Formula	Case	Functional	Remark	ΔEB(Zn 2p3/2) relative to the substrate line [eV]
pristine am-InGaZnO4 surface	surface Zn atom (bonded to 3 O, and to F of the adsorbate; 1.6 Å below the adsorbate-free surface's top heavy atom; one of 2 alike) beside reacted ClF3 (split into ClF2 (on In and O) and F (on Zn)), at a coverage of 0.86/nm²	HSE06 ΔSCF on r2SCAN+rVV10 geometries	its lab check passed, but had no case like this; one small patch, and a learned potential made the glass; other products may be lower	0.25